compound & symmetry & theory & density [g/cm³] & E_hull (compound itself excluded from the hull) [meV per atom] & cohesive energy [eV per atom] \\
\hline
orthorhombic LiRa3Ti5Ta3O21 & Cmc2_1, No. 36 & DFT-r2SCAN & 7.06 & -3 & 6.70 \\
monoclinic Sn3Se3S & P2_1/m, No. 11 & DFT-r2SCAN & 4.86 & 46 & 3.30 \\